DFT results

MACE-MPA-0 (machine-learned potential) gives BaSr₂CrF₈ in P1̄, No. 2 a bulk modulus of 27 GPa. DFT-HSE06 gives MnFeS₃ in P2₁/m, No. 11 a net spin moment of 1.01 Bohr magnetons per atom. DFT-HSE06 predicts that CsMgI₃ in P6₃/mmc, No. 194 has a calculated smallest valence-to-conduction band gap at the same k-point of 4.280 eV. Measurements on CsMgI3 (P63/mmc) find a band gap of 4.8 eV (CsNiCl3 type, approximate value). r2SCAN+rVV10 predicts that SrMnSi in P4/nmm, No. 129 has a calculated band gap Eg of 0.00 eV. SCAN+rVV10 predicts that the Re_W defect (6-fold site) in HfW₂ in P6₃/mmc, No. 194 (1 in 24) has a N(E) within ~0.4 eV of EF of 0.501 states/eV per atom. DFT-HSE06 gives the (112̄0) surface of Sc₆TeO₁₂ in R3̄, No. 148 (9.2 Å film) an E_vac − E_CBM of 1.55 eV. MS-B86bl gives the (1 0 1) surface of Sc₂BiO₂ in I4/mmm, No. 139 (10.5 Å film) (remark: doubtful) a N(E) within ~0.2 eV of EF of 0.092 states/eV per atom. DFT-r2SCAN gives the V_Hg× defect in Tl₂HgSiSe₄ in I4̄2m, No. 121 (32-atom cell, from the pure elements) an E_f of 2.10 eV. DFT-r2SCAN gives Cu₂AlGaBr₈ in C2, No. 5 a photon energy at which the absorption coefficient reaches 10 μm⁻¹ of 4.550 eV, a reflectance at 589 nm of 12.16 %, a real part of the complex refractive index at 589 nm of 2.071, a k at 589 nm of 0.001, a real part of the complex refractive index at 193 nm of 2.213 and a k at 193 nm of 0.446. DFT-PBEsol gives ZrTiNbSb in I4/mmm, No. 139 a longitudinal sound speed in the polycrystalline material of 5.325 km/s, a S-wave velocity of the polycrystalline material of 2.894 km/s and a Debye temperature from elastic constants of 360.0 K. DFT-HSE06 gives the (1 1 0) surface of Sr₂PdAg in Fm3̄m, No. 225 (5.3 Å film) (remark: doubtful) a N(E) within ~0.2 eV of EF of 0.475 states/eV per atom. MS2 predicts that the (112̄0) surface of ordered CdS₀.₄Se₀.₆ in R3m, No. 160 (8.5 Å film) (remark: doubtful: it includes the strain energy of another functional's geometry) has a surface energy γ of 0.34 J m⁻².